Calculated properties

Crystal & Space group & Functional & Calculated band gap [eV] \\
\hline
zircon-type scandium arsenate & I41/amd & HSE & 6.00 \\
rhombohedral KSiB3 & R-3m & HSE & 3.21 \\